Calculated properties

When a Zn atom (bonded to 4 O; 3.78 Å from the defect) at an O vacancy holding one H (charge -1; as H on metal; the missing O was bonded to 2 In and 1 Ga; nearest metals Ga at 1.6 Å, In at 2.1 Å, In at 2.7 Å, Ga at 3.5 Å and Ga at 3.6 Å) in amorphous InGaZnO4 (cooled at 270 K/ps) is calculated with r2SCAN meta-GGA (remark: such values missed their lab check; a learned potential made the glass; it may ionize in a larger cell; metals trap two of the electrons, and in HSE06 such forms are almost never as stable as charge +1), the ⁶⁷Zn quadrupolar coupling constant C_Q is -21.1 MHz and the quadrupolar asymmetry parameter ηQ is 0.21.

We ran LAK on r²SCAN geometries on a Zn atom (bonded to 4 O; 3.91 Å from the defect) at interstitial H (charge +1; as a hydroxyl; nearest metals Zn at 2.4 Å, Zn at 2.5 Å, Zn at 2.6 Å, In at 2.7 Å and Zn at 2.8 Å) in amorphous InZnO_x (In/Zn = 1/3) (remark: such values missed their lab check; a learned potential made the glass; includes a lasting rearrangement of the glass) and found that its ⁶⁷Zn quadrupolar coupling constant C_Q is 29.2 MHz.

We ran r2SCAN meta-GGA on a Zn atom (bonded to 4 O at 1.94 to 2.03 Å) in amorphous multicomponent oxide with In, Ga and Zn cations in a mole ratio of 1:1:2 (defect-free, melt-quenched sample 2) (remark: such values missed their lab check; a learned potential made the glass) and found that its ⁶⁷Zn quadrupolar coupling constant C_Q is 22.8 MHz and its quadrupolar asymmetry parameter ηQ is 0.48.

We ran r2SCAN meta-GGA on a Zn atom (neighbours O at 1.89, 1.91, 2.05 and 2.05 Å; nearest metal Ga at 2.80 Å; 3.63 Å from the defect) at an O vacancy (charge +2; the missing O was bonded to 2 Ga and 2 Zn; nearest metals Ga at 1.8 Å, Zn at 2.3 Å, Zn at 2.6 Å, Ga at 2.6 Å and Zn at 3.0 Å) in amorphous Ga-Zn oxide (Ga:Zn = 2:1) (remark: such values missed their lab check; a learned potential made the glass; includes a lasting rearrangement of the glass) and found that its ⁶⁷Zn quadrupolar coupling constant C_Q is -25.8 MHz and its quadrupolar asymmetry parameter ηQ is 0.71.

When a Zn atom (bonded to 5 O; 3.77 Å from the defect) at interstitial H (charge -1; as a hydroxyl; nearest metals Zn at 2.5 Å, Zn at 2.5 Å, Zn at 2.5 Å, Zn at 2.6 Å and Zn at 3.1 Å) in amorphous multicomponent oxide with In, Ga and Zn cations in a mole ratio of 1:1:4 is calculated with r2SCAN meta-GGA (remark: such values missed their lab check; a learned potential made the glass; metals trap two of the electrons, and in HSE06 such forms are almost never as stable as charge +1), the ⁶⁷Zn quadrupolar coupling constant C_Q is 17.2 MHz and the quadrupolar asymmetry parameter ηQ is 0.33.

When a Zn atom (bonded to 4 O; to 5 O without the defect; 3.72 Å from the defect) at an O vacancy holding one H (charge +1; as H on metal; the missing O was bonded to 1 In, 1 Ga and 1 Zn; nearest metals Zn at 1.7 Å, In at 2.1 Å, Ga at 2.5 Å, Ga at 3.0 Å and Zn at 3.6 Å) in amorphous multicomponent oxide with In, Ga and Zn cations in a mole ratio of 2:1:1 is calculated with LAK on r²SCAN geometries (remark: such values missed their lab check; a learned potential made the glass; includes a lasting rearrangement of the glass), the ⁶⁷Zn quadrupolar coupling constant C_Q is -22.3 MHz.